DFT results

crystal & symmetry & case & theory & remark & result \\
\hline
ScFeC$_2$(100) slab & P4/nmm, no. 129 & 5.0 Å thin film & r2SCAN & - & surface energy σ 2.05 J/m^2 \\
3R-CuAlO$_2$ & - & rhenium substitutional on copper (Re$_{\mathrm{Cu}}$), 1 of 16 replaced & optB88-vdW & doubtful: it includes the strain energy of another functional's geometry & energy of substitution 3.52 eV \\
La2AgSi3 & P-6m2 & (11-20) surface, 6.3 Å film & HSE06 & - & near-Fermi-level density of states (DOS, window half-width ≈ 0.2 eV) 0.504 states/eV per atom \\
IrRuRh3Pt2 & Cm, no. 8 & - & r²SCAN+SOC & - & V/N 14.2 Å^3/atom \\
CaZn(110) slab & Pm$\bar{3}$m, no. 221 & 5.1 Å thin film & r2SCAN & - & WF 3.04 eV \\
MnFe$_7$(100) slab & Cmmm, no. 65 & 4.2 Å thin film & HSE12s & - & computed band gap E$_g$ 0.00 eV \\
Al5As3Sb2 & R3m & neutral Al-on-Sb antisite (site 2 of 2), 40-atom cell, from the pure elements & optB88-vdW & doubtful: it includes the strain energy of another functional's geometry & formation enthalpy 1.68 eV \\
Sc$_7$TaPt$_2$Pd$_4$Zn$_2$ & Cm, no. 8 & close dopant pair & r²SCAN+D3(BJ) & doubtful: the cells may differ in a second way, such as a distortion that only some of them made, so their differences needn't come from the stated change & pair interaction energy (negative = attractive) -0.244 eV \\
PbSnSe$_2$ & P2$_1$/m, no. 11 & - & r²SCAN+rVV10 & - & length of lattice vector a 6.300 Å; b 4.317 Å; lattice parameter c 8.562 Å; volumetric mass density 7.300 g/cm3; mean NN distance 2.760 Å; average nearest-neighbor distance around Se (CN = 5) 2.990 Å \\
Ti$_2$RuNi$_2$Al$_5$(101) slab & P4/mmm, no. 123 & 8.6 Å thin film & r²SCAN+rVV10 & doubtful: it includes the strain energy of another functional's geometry & surface energy σ 2.60 J/m^2 \\
Ti$_4$Ge$_2$AlPb & P2/m, no. 10 & - & r2SCAN & - & length of lattice vector a 6.045 Å; b 3.519 Å; volumetric mass density 6.267 g/cm3; mean NN distance 2.599 Å; average nearest-neighbor distance around Al (CN = 6) 2.859 Å \\
Bi$_2$Sb$_2$S$_3$Se$_3$ & Pmc2$_1$, no. 26 & sheet, layer number N = 1 & r²SCAN+D3(BJ) & - & average electron effective mass 0.17 m_e \\
Sn$_2$HgBi$_2$(100) slab & P$\bar{1}$, no. 2 & 17.6 Å thin film & HSE06 & - & near-Fermi-level density of states (DOS, window half-width ≈ 0.2 eV) 0.401 states/eV per atom \\
HfSe$_3$ & P2$_1$/m, no. 11 & - & HSE06+D3 & - & mean spacing of neighbouring layers 9.521 Å \\
TiPd$_4$Al$_3$ & R$\bar{3}$m, no. 166 & neutral aluminum vacancy (V$_{\mathrm{Al}}$) (site 2 of 2), 32-atom supercell, referenced to the pure elements & r2SCAN & - & formation enthalpy 2.07 eV \\
Y$_3$Sc$_5$N$_8$ & Pm, no. 6 & neutral yttrium antisite on the scandium site (Y$_{\mathrm{Sc}}$) (site 3 of 5), 32-atom supercell, referenced to the pure elements & HSE06 & doubtful: it includes the strain energy of another functional's geometry & formation enthalpy 0.52 eV \\
Y$_3$PtAl$_3$Si$_2$(10$\bar{1}$0) slab & P$\bar{6}$2m, no. 189 & 11.8 Å thin film & MS-B86bl & - & WF 2.80 eV \\
Ag$_2$Al$_7$(11$\bar{2}$0) slab & P$\bar{3}$1m, no. 162 & 5.1 Å thin film & PBEsol & - & WF 4.28 eV \\
InGaBi$_2$ & - & (110) film, ≈13-Å-thick layer, indices in the ordered crystal's lattice basis & HSE03 & - & WF 4.05 eV \\
WIrRh & P2$_1$/m, no. 11 & - & PBEsol & without LO-TO splitting & ω$_{max}$(Γ) 240 cm^-1 \\
alpha-ZrSi(110) slab & Pnma, no. 62 & 6.6 Å thin film & r2SCAN & - & near-Fermi-level density of states (DOS, window half-width ≈ 0.2 eV) 0.412 states/eV per atom \\
TaCr2 & Fd-3m & - & PBEsol+DMFT & - & maximum PM-phase persistent d-shell moment 0.192 μB; max. instantaneous d moment 1.971 μB \\
NaLi$_2$MoF$_6$ & R$\bar{3}$, no. 148 & chlorine substitutional on fluorine (Cl$_{\mathrm{F}}$), 1 of 24 replaced & PBEsol & - & total spin magnetic moment of the cell 12 μB; maximum site-projected spin moment 1.906 μB \\
NaCuF3 & Pnma & (100) surface, 5.6 Å film & r2SCAN & - & surface energy σ 0.39 J/m^2 \\